With r2SCAN, we obtain for Pt₂Si₂Th (No. 129) (-3% biaxial strain in the (001) plane) a lowest zone-center optical phonon frequency (negative if imaginary) of 62.66 cm⁻¹.